Simulation summary

| crystal | case | method | remark | surface energy σ (mean of both faces) [J/m^2] | energy measured from that of the bulk P21/c monoclinic structure [meV per cation] |
|---|---|---|---|---|---|
| t-Hf$_{0.5}$Zr$_{0.5}$O$_{2}$ (100) slab in vacuum (P42/nmc, 8 cation layers) | 1×2 periodicity, adsorbate-free, plane-by-plane Hf/Zr alternation, hkl relative to a 3.6 × 3.6 × 5.2 Å cell | one-shot HSE06 on r2SCAN+rVV10 orbitals and geometries | not checked against measurements; it may have no barrier to the lower form; only metastable | 1.49 | 555.3 |